Computed values

Compound; Space group; Functional; Result; lab value
monoclinic CaGeIrO5; #15; r2SCAN shifted to the HSE06 gap; "refractive index at 589 nm (along c) 2.72; refractive index at 589 nm (perpendicular to the bc plane) 2.02; refractive index at 589 nm (along b) 2.08"; -
triclinic C13H13N5O6; #2; r2SCAN+rVV10 shifted to the HSE06 gap; "refractive index at 589 nm (at 31° from a) 1.62; refractive index at 589 nm (at 37° from c) 1.83; refractive index at 589 nm (at 52° from b) 2.31"; -
monoclinic C14H8Br2F2O2; #14; r2SCAN+rVV10 shifted to the HSE06 gap; "refractive index at 589 nm (at 3° from a) 1.65; refractive index at 589 nm (along b) 1.85; refractive index at 589 nm (nearly perpendicular to the ab plane) 1.97"; -
rhombohedral RbTlGa2Cl8; #148; r2SCAN shifted to the HSE06 gap + spin-orbit coupling; "refractive index at 589 nm (across c) 1.75; refractive index at 589 nm (along c) 1.77"; -
triclinic PbBe2(BO3)2; #2; r2SCAN shifted to the HSE06 gap; "refractive index at 589 nm (at 44° from c) 1.82; refractive index at 589 nm (at 57° from b) 1.86; refractive index at 589 nm (at 40° from a) 1.87"; -
orthorhombic RbNaGeO3; #33; r2SCAN shifted to the HSE06 gap; "refractive index at 589 nm (along a) 1.67; refractive index at 589 nm (along b) 1.69; refractive index at 589 nm (along c) 1.65"; -
triclinic Co(C2H8N2)(C2O4); #2; r2SCAN+rVV10 shifted to the HSE06 gap; "refractive index at 589 nm (at 49° from a) 1.57; refractive index at 589 nm (at 42° from c) 1.60; refractive index at 589 nm (at 3° from b) 1.81"; -
triclinic Rb2MnSe2S; #2; r2SCAN+rVV10 shifted to the HSE06 gap; "refractive index at 589 nm (at 46° from b) 2.04; refractive index at 589 nm (at 11° from a) 1.95; refractive index at 589 nm (at 38° from c) 2.76"; -
hexagonal Cs4Li2BiSb; #187; r2SCAN+rVV10 shifted to the HSE06 gap; "refractive index at 589 nm (across c) 2.77; refractive index at 589 nm (along c) 3.60"; -
monoclinic Na2CrCl6; #14; r2SCAN+U shifted to the HSE06 gap; "refractive index at 589 nm (nearly perpendicular to the ab plane) 0.90; refractive index at 589 nm (along b) 1.10; refractive index at 589 nm (at 8° from a) 1.40"; -
Cs2Li2CeS4; C2/m; r2SCAN+rVV10 shifted to the HSE06 gap; "refractive index at 589 nm (at 6° from c) 2.19; refractive index at 589 nm (along b) 2.40; refractive index at 589 nm (nearly perpendicular to the bc plane) 2.41"; -
trigonal SrNiCoF6; #163; r2SCAN+U shifted to the HSE06 gap; "refractive index at 589 nm (across c) 1.49; refractive index at 589 nm (along c) 1.48"; -
orthorhombic Ge2SiO6; #72; r2SCAN shifted to the HSE06 gap; "refractive index at 589 nm (along a) 1.57; refractive index at 589 nm (along b) 1.58; refractive index at 589 nm (along c) 1.57"; -
monoclinic K3Cr(CN)6; #14; r2SCAN shifted to the HSE06 gap; "refractive index at 589 nm (perpendicular to the ab plane) 1.62; refractive index at 589 nm (along b) 1.62; refractive index at 589 nm (along a) 1.63"; refractive index 1.5244 (at 589 nm, middle principal value)
C10H18O5; C2; r2SCAN+rVV10 shifted to the HSE06 gap; "refractive index at 589 nm (nearly perpendicular to the bc plane) 1.56; refractive index at 589 nm (at 3° from c) 1.58; refractive index at 589 nm (along b) 1.60"; -
monoclinic CuNpO4; #14; r2SCAN shifted to the HSE06 gap; "refractive index at 589 nm (at 7° from c) 2.31; refractive index at 589 nm (along b) 2.43; refractive index at 589 nm (nearly perpendicular to the bc plane) 2.58"; -
orthorhombic ordered Sn0.5Ge0.5Se; #31; r2SCAN+rVV10 shifted to the HSE06 gap; "refractive index at 589 nm (along a) 5.29; refractive index at 589 nm (along b) 5.36; refractive index at 589 nm (along c) 4.79"; -
orthorhombic K2TlBr3; #71; r2SCAN shifted to the HSE06 gap + spin-orbit coupling; "refractive index at 589 nm (along a) 1.87; refractive index at 589 nm (along b) 1.94; refractive index at 589 nm (along c) 1.87"; -
monoclinic Ca2MnVO7; #8; r2SCAN+U shifted to the HSE06 gap; "refractive index at 589 nm (at 19° from a) 1.95; refractive index at 589 nm (along b) 2.04; refractive index at 589 nm (at 31° from c) 2.07"; -
Rb3Ba2PuO6; C2/m; r2SCAN shifted to the HSE06 gap; "refractive index at 589 nm (perpendicular to the ab plane) 1.83; refractive index at 589 nm (at 4° from a) 1.88; refractive index at 589 nm (at 3° from b) 1.88"; -
triclinic RbKSnS3; #2; r2SCAN+rVV10 shifted to the HSE06 gap; "refractive index at 589 nm (at 12° from a) 2.00; refractive index at 589 nm (at 33° from c) 2.11; refractive index at 589 nm (at 33° from b) 2.12"; -
monoclinic WO(PO4); #15; r2SCAN+U shifted to the HSE06 gap; "refractive index at 589 nm (perpendicular to the bc plane) 2.02; refractive index at 589 nm (along b) 2.05; refractive index at 589 nm (along c) 2.26"; -
Sr6La3Cu3Ti3O20; Cm; r2SCAN shifted to the HSE06 gap; "refractive index at 589 nm (at 18° from c) 2.26; refractive index at 589 nm (at 29° from a) 2.28; refractive index at 589 nm (along b) 3.29"; -
Sb(N3)3; P-1; r2SCAN+rVV10 shifted to the HSE06 gap; "refractive index at 589 nm (at 33° from a) 2.02; refractive index at 589 nm (at 53° from c) 2.30; refractive index at 589 nm (at 24° from b) 2.42"; -